Simulation summary

RuAl(110)/SiO$_{2}$(0001) coincidence interface (α-quartz, O-terminated), Si on Ru site (one solute atom per 1.26 nm², matched at 10:6 surface cells, rotated by 0°, SiO2 strained by 1.1% and -1%) was studied in r2SCAN (remark: not checked against measurements; an idealized interface, with no sites tried inside the SiO2; the partner has distorted; may not be fully relaxed; the host has moments that may be an artifact; the interface was relaxed in a higher electronic state), where its segregation energy from a substitutional site in bulk RuAl (negative if bound) (most stable site) equals -2.93 eV.
Al substituting for Ru at the Σ5 (310)[001] symmetric tilt grain boundary in RuAl with the CsCl structure (one antisite atom per 0.84 nm²) was studied in r2SCAN (remark: not checked against measurements), where its segregation energy from a substitutional site in bulk RuAl (negative if bound) (most stable site) equals -0.97 eV.